Calculated properties

LDA gives a sheet of WMoS3Se (space group Cm) (2 layers) a CBM effective mass of 0.41 m_0. RPBE gives ZnSiN2 (space group P3m1) a CBM effective mass of 0.23 m_0. PBE predicts that InAlO3 (space group Cm) has a CBM effective mass of 0.26 m_0. r2SCAN gives monoclinic ordered Na2Si0.5Ge0.5O3 (space group Cm) a CBM effective mass of 0.46 m_0.